First-principles data

- amorphous MgSiO3, one Ne atom, at one cell's bottleneck, in a ring of 4 Mg, 1 Si and 5 O atoms, centred 2.02 Å from the nearest atom of the undisturbed glass, closest contact Ne to Mg 2.27 Å: r2SCAN on r2SCAN+rVV10 geometries (remark: not checked against measurements; a learned potential made the glass; bonds of the glass change; counted from a lower form of the glass) energy barrier for permeation from the gas phase to the highest saddle point on the most favourable path through the glass 1.43 eV, migration energy Em (deepest site to the peak of the lowest-barrier path across the glass) 1.46 eV
- SnO₂ in the amorphous state, one N2 molecule, at the bottleneck in one periodic cell, closest contact 2.26 Å between N of the gas and O of the glass, opening centred 1.64 Å from the nearest atom of the undisturbed structure: rev-vdW-DF2 on r2SCAN+rVV10 geometries (remark: not checked against measurements; a learned potential made the glass; for the intact gas, which may also react with the glass; what the saddle joins is unconfirmed; the top is approximate, as no saddle converged) energy barrier for permeation from the gas phase to the highest saddle point on the most favourable path through the glass 3.64 eV, migration energy Em (deepest site to the peak of the lowest-barrier path across the glass) 2.61 eV
- TiSi₂O₆ in the amorphous state, one He atom, at one cell's bottleneck, in a ring of 3 Ti, 4 Si and 7 O atoms, centred 2.07 Å from the nearest atom of the undisturbed glass, closest contact He to O 2.25 Å: r2SCAN on r2SCAN+rVV10 geometries (remark: not checked against measurements; a learned potential made the glass) energy barrier for permeation from the gas phase to the highest saddle point on the most favourable path through the glass 0.30 eV, migration energy Em (deepest site to the peak of the lowest-barrier path across the glass) 0.30 eV